Simulation summary

r2SCAN predicts that Be$_{4}$TeO$_{7}$ in F$\bar{4}$3m has a root-mean-square displacement of Be along one axis at 0 K of 0.056 Å, a root-mean-square displacement of Te along one axis at 0 K of 0.026 Å and a root-mean-square displacement of O along one axis at 0 K of 0.050 Å.